DFT results

crystal; symmetry; case; method; remark; result
orthorhombic Fe1 Pt1 Ru1 V1; Pmmm; neutral iron on the ruthenium site (Fe_Ru), simulation box of 32 atoms; r²SCAN; doubtful; "mean outward relaxation of the nearest neighbours around the defect 0.013 Å; largest displacement magnitude among host-lattice atoms 0.081 Å"
chalcopyrite cadmium germanium diarsenide; -; neutral germanium on the cadmium site (Ge_Cd), simulation box of 32 atoms; r²SCAN; -; "mean outward relaxation of the nearest neighbours around the defect -0.106 Å; largest displacement magnitude among host-lattice atoms 0.110 Å"
triclinic C5 Nb2 Ta8; P-1; neutral tantalum on the niobium site (Ta_Nb), simulation box of 30 atoms; r²SCAN; -; "mean outward relaxation of the nearest neighbours around the defect -0.011 Å; largest displacement magnitude among host-lattice atoms 0.011 Å"
cubic Nb1 Sn1 Ti2; Fm-3m; neutral niobium-site vacancy (V_Nb), simulation box of 32 atoms; r²SCAN; -; "mean outward relaxation of the nearest neighbours around the defect -0.040 Å; largest displacement magnitude among host-lattice atoms 0.040 Å"
cubic Ba4 Li1 O12 Ta3; Im-3m; neutral oxygen-site vacancy (V_O) (6-fold site), simulation box of 40 atoms; r²SCAN; -; "mean outward relaxation of the nearest neighbours around the defect -0.007 Å; largest displacement magnitude among host-lattice atoms 0.062 Å"
tetragonal Ag1 Ca2 F8 La1; I4/mmm; neutral silver on the calcium site (Ag_Ca), simulation box of 24 atoms; r²SCAN; -; "mean outward relaxation of the nearest neighbours around the defect 0.115 Å; largest displacement magnitude among host-lattice atoms 0.203 Å"
orthorhombic Ca1 Ir1 Mg4; Pmma; neutral iridium-site vacancy (V_Ir), simulation box of 24 atoms; r²SCAN; -; "mean outward relaxation of the nearest neighbours around the defect 0.077 Å; largest displacement magnitude among host-lattice atoms 0.153 Å"
tetragonal Cu2 In1 Ni1; P4/mmm; neutral copper on the nickel site (Cu_Ni), simulation box of 32 atoms; r²SCAN; -; "mean outward relaxation of the nearest neighbours around the defect 0.015 Å; largest displacement magnitude among host-lattice atoms 0.028 Å"
Y6TaNbO14; C2/m; neutral Y vacancy (site 3 of 3), 44-atom cell; HSE06; -; "mean outward relaxation of the nearest neighbours around the defect 0.208 Å; largest displacement magnitude among host-lattice atoms 0.367 Å"
monoclinic K1 S1 Tl1; P21/m; neutral potassium on the thallium site (K_Tl), simulation box of 36 atoms; HSE06; -; "mean outward relaxation of the nearest neighbours around the defect 0.065 Å; largest displacement magnitude among host-lattice atoms 0.188 Å"
tetragonal Ag1 Ni5 Te8; I-4m2; neutral silver on the nickel site (Ag_Ni) (4-fold site), simulation box of 28 atoms; r²SCAN; -; "mean outward relaxation of the nearest neighbours around the defect 0.190 Å; largest displacement magnitude among host-lattice atoms 0.194 Å"
monoclinic Mg2V2O7 (magnesium pyrovanadate); C2/m; neutral oxygen-site vacancy (v_O) (4-fold site), simulation box of 33 atoms; HSE06; -; "mean outward relaxation of the nearest neighbours around the defect 0.270 Å; largest displacement magnitude among host-lattice atoms 0.586 Å"
MoGa3; P42/mnm; neutral Ga vacancy (3-fold site), 32-atom cell; r²SCAN; -; "mean outward relaxation of the nearest neighbours around the defect 0.009 Å; largest displacement magnitude among host-lattice atoms 0.146 Å"
Pt7PdGe3Si5; Pm; neutral Pt vacancy (next to 1 Ge, 4 Pt and 5 Si), 32-atom cell; r²SCAN; -; "mean outward relaxation of the nearest neighbours around the defect -0.096 Å; largest displacement magnitude among host-lattice atoms 0.289 Å"
rhombohedral Sc2 Zn2 Zr3; R3m; neutral zirconium on the scandium site (Zr_Sc) (6-fold site), simulation box of 28 atoms; r²SCAN; -; "mean outward relaxation of the nearest neighbours around the defect 0.002 Å; largest displacement magnitude among host-lattice atoms 0.063 Å"
tetragonal Ag15 In1 Sn4; P4/mmm; neutral tin on the silver site (Sn_Ag) (site 1 of 6), simulation box of 40 atoms; r²SCAN; -; "mean outward relaxation of the nearest neighbours around the defect 0.048 Å; largest displacement magnitude among host-lattice atoms 0.094 Å"
tetragonal Ag1 Zn1 Zr4; P4/mmm; neutral zirconium-site vacancy (V_Zr) (13-fold site), simulation box of 24 atoms; r²SCAN; -; "mean outward relaxation of the nearest neighbours around the defect -0.106 Å; largest displacement magnitude among host-lattice atoms 0.375 Å"
rhombohedral Ga7 P6 Sb1; R3m; neutral phosphorus-site vacancy (V_P) (site 4 of 6), simulation box of 42 atoms; r²SCAN; -; "mean outward relaxation of the nearest neighbours around the defect -0.211 Å; largest displacement magnitude among host-lattice atoms 0.426 Å"
IrRh6Zn; P4/mmm; neutral Ir vacancy, 32-atom cell; r²SCAN; -; "mean outward relaxation of the nearest neighbours around the defect -0.028 Å; largest displacement magnitude among host-lattice atoms 0.041 Å"
hexagonal Ir6 Ta1 W1; P-6m2; neutral iridium-site vacancy (V_Ir) (site 1 of 2), simulation box of 24 atoms; r²SCAN; -; "mean outward relaxation of the nearest neighbours around the defect -0.024 Å; largest displacement magnitude among host-lattice atoms 0.077 Å"
Na2BaSiSe4; I-42m; neutral Se-on-Si antisite, 32-atom cell; r²SCAN; -; "mean outward relaxation of the nearest neighbours around the defect 0.239 Å; largest displacement magnitude among host-lattice atoms 0.240 Å"
cubic Cu1 Hf1 Mg1 Zn1; F-43m; neutral magnesium-site vacancy (V_Mg), simulation box of 32 atoms; r²SCAN; -; "mean outward relaxation of the nearest neighbours around the defect -0.129 Å; largest displacement magnitude among host-lattice atoms 0.176 Å"
TiHf2NbO8; P1; neutral O vacancy (site 4 of 4), 36-atom cell; PBEsol; -; "mean outward relaxation of the nearest neighbours around the defect -0.010 Å; largest displacement magnitude among host-lattice atoms 0.086 Å"
SnGe4Si; Cm; neutral Sn-on-Ge antisite (site 8 of 8), 36-atom cell; PBEsol; -; "mean outward relaxation of the nearest neighbours around the defect 0.123 Å; largest displacement magnitude among host-lattice atoms 0.135 Å"
Ba2Au3Sn4Ge; P-4m2; neutral Sn vacancy (site 2 of 3), 30-atom cell; r²SCAN; -; "mean outward relaxation of the nearest neighbours around the defect 0.108 Å; largest displacement magnitude among host-lattice atoms 0.135 Å"
Hf2TaSe3Te3; P3m1; neutral Se vacancy (site 2 of 3), 36-atom cell; r2SCAN+D3(BJ); -; "mean outward relaxation of the nearest neighbours around the defect -0.010 Å; largest displacement magnitude among host-lattice atoms 0.030 Å"
La6Bi3SbTe2; C2/m; neutral Te vacancy, 36-atom cell; r²SCAN; -; "mean outward relaxation of the nearest neighbours around the defect 0.004 Å; largest displacement magnitude among host-lattice atoms 0.026 Å"
tetragonal Al1 Co1 Ti1; I4mm; neutral titanium-site vacancy (V_Ti), simulation box of 27 atoms; r²SCAN; doubtful: the result may have an error that comes from the set-up or the analysis; mean outward relaxation of the nearest neighbours around the defect -0.022 Å
Pt4PdS8; R-3m; neutral Pt vacancy (site 2 of 2), 26-atom cell; r²SCAN; -; "mean outward relaxation of the nearest neighbours around the defect 0.165 Å; largest displacement magnitude among host-lattice atoms 1.917 Å"
monoclinic Fe7 Hf2; C2/m; neutral iron-site vacancy (V_Fe) (site 3 of 3), simulation box of 36 atoms; PBEsol; -; "mean outward relaxation of the nearest neighbours around the defect -0.017 Å; largest displacement magnitude among host-lattice atoms 0.118 Å"
monoclinic In2 Ti5; C2/m; neutral titanium-site vacancy (V_Ti) (site 2 of 3), simulation box of 28 atoms; r²SCAN; -; "mean outward relaxation of the nearest neighbours around the defect -0.005 Å; largest displacement magnitude among host-lattice atoms 0.133 Å"
rhombohedral Bi2 Ge2 S1 Te4; R3m; neutral tellurium-site vacancy (V_Te) (next to 3 Bi), simulation box of 36 atoms; r2SCAN+rVV10; -; "mean outward relaxation of the nearest neighbours around the defect -0.120 Å; largest displacement magnitude among host-lattice atoms 0.223 Å"